Calculated properties

Within DFT (PBE), Fe$_2$Hf$_3$Ge$_3$ [Cmcm, orthorhombic] is found to have a V/N of 16 Å^3/atom.
Sc$_3$AlO$_6$ [Cm, monoclinic] was studied in DFT (LDA) (remark: doubtful: it includes the strain energy of another functional's geometry), where its E$_{form}$ equals -3.7 eV per atom.
Within PET-OMat-S (machine-learned potential), NiCoFe$_6$ [Amm2, orthorhombic] is found to have an E$_{form}$ of 0.0 eV per atom.
VMoN2 [P-6m2] was studied in DFT (PBE), where its V/N equals 9 Å^3/atom.